Calculated properties

cubic MnZrF6 (Fm-3m), -1% biaxial strain in the (001) plane
functional: PBEsol+DMFT
largest local d moment surviving at long times in the paramagnet: 4.911 μB
maximum short-time (τ = 0) d-shell moment: 4.920 μB